DFT results

Crystal; Case; Functional; Remark; Energy of the transition state with respect to the separated reactants [eV]; Activation energy from the adsorbed state [eV]; ΔE‡ shift of the TS level by the inhibitor (inhibited − uninhibited, best site on each) [eV]
bare tungsten(110); "reaction Hf(MeCp)2Me(OMe) → Hf(MeCp)2(OMe)* + Me* (Hf(MeCp)2Me(OMe) = methoxo(methyl)bis(methylcyclopentadienyl)hafnium) at a full inhibitor layer of (dimethylamino)trimethylsilane (bound by SiMe3(NMe2) → SiC5H14N* + ½ H2; 2.0 per nm²), 1.48 nm² cell"; rev-vdW-DF2//r2SCAN+rVV10; "not checked against measurements; an unconfirmed saddle; the inhibitors move aside, over an unknown barrier"; 1.41; 1.94; 3.95